Simulation summary

compound & space group & system & method & remark & result \\
\hline
TaW2SnS8 & Imm2, #44 & neutral F at an interstitial site, calculated in a cell of 24 atoms & LDA & doubtful: the cells may differ in a second way, such as a distortion that only some of them made, so their differences needn't come from the stated change & electronic DOS in a window of about ±0.4 eV centered on the Fermi energy 0.128 states/eV per atom \\
MoFeGa & P-62m, #189 & neutral Fe-site vacancy (next to 2 Fe, 6 Ga and 3 Mo), calculated in a cell of 27 atoms & AM05 & - & electronic DOS in a window of about ±0.4 eV centered on the Fermi energy 0.686 states/eV per atom; spin polarisation of the electronic states near the Fermi level 0.48 %; total spin moment per cell 1.215 μB; largest atomic spin magnetic moment 0.419 μB \\
bcc silver & - & - & r2SCAN & - & electronic DOS in a window of about ±0.4 eV centered on the Fermi energy 0.288 states/eV per atom \\
Mn5NiS8 & I-4m2, #119 & Mn-site Cu (4-fold site), on 1 of 10 sublattice sites & HSE06 & - & electronic DOS in a window of about ±0.4 eV centered on the Fermi energy 0.262 states/eV per atom; spin polarisation of the electronic states near the Fermi level 97.05 %; total spin moment per cell 22 μB; largest atomic spin magnetic moment 3.904 μB \\
MnCo3Al2 & P-3m1, #164 & - & r2SCAN & - & electronic DOS in a window of about ±0.4 eV centered on the Fermi energy 0.544 states/eV per atom; spin polarisation of the electronic states near the Fermi level 33.93 %; largest atomic spin magnetic moment 3.150 μB \\
TiRhAl5 & P4/mmm, #123 & neutral Rh-site vacancy, calculated in a cell of 28 atoms & mBEEF & - & electronic DOS in a window of about ±0.4 eV centered on the Fermi energy 0.406 states/eV per atom \\
La2Ir4NiGe3 & P-4m2, #115 & Ir-site Pt (site 2 of 3), on 1 of 12 sublattice sites & BEEF-vdW & - & electronic DOS in a window of about ±0.4 eV centered on the Fermi energy 0.670 states/eV per atom \\
RuPtNi2Al4 & P4/mmm & Ag substituting for Pt, 1 in 4 & r2SCAN & - & electronic DOS in a window of about ±0.4 eV centered on the Fermi energy 0.380 states/eV per atom \\
Hf2GaC & R3m, #160 & - & optB88-vdW & - & electronic DOS in a window of about ±0.4 eV centered on the Fermi energy 0.335 states/eV per atom \\
Ni2Cu4Sn7Sb & Pm & - & SOGGA11 & - & electronic DOS in a window of about ±0.4 eV centered on the Fermi energy 0.403 states/eV per atom \\
MnPdCo5Ni & Amm2, #38 & - & r2SCAN & - & electronic DOS in a window of about ±0.4 eV centered on the Fermi energy 0.776 states/eV per atom; spin polarisation of the electronic states near the Fermi level -64.37 %; largest atomic spin magnetic moment 3.604 μB; mixing energy relative to MnPdNi6 and MnPdCo6 in the P-6m2 structure -4.583 meV per atom \\
FeRh4ZnIn2 & P4/mmm, #123 & - & HSEsol & - & electronic DOS in a window of about ±0.4 eV centered on the Fermi energy 0.161 states/eV per atom; spin polarisation of the electronic states near the Fermi level -22.95 %; largest atomic spin magnetic moment 3.709 μB \\
HfZrCr4 & F-43m, #216 & Cr-site Mo, on 1 of 16 sublattice sites & BEEF-vdW & - & electronic DOS in a window of about ±0.4 eV centered on the Fermi energy 0.829 states/eV per atom \\
In7Sn5 & Pmm2, #25 & - & PBEsol & - & electronic DOS in a window of about ±0.4 eV centered on the Fermi energy 0.459 states/eV per atom \\
CaLa3In12 & P4/mmm, #123 & neutral In-site vacancy (site 1 of 5), calculated in a cell of 32 atoms & PBEsol & - & electronic DOS in a window of about ±0.4 eV centered on the Fermi energy 0.504 states/eV per atom \\
K2NbSnO6 & Fm-3m & - & HSE06 & - & electronic DOS in a window of about ±0.4 eV centered on the Fermi energy 0.403 states/eV per atom \\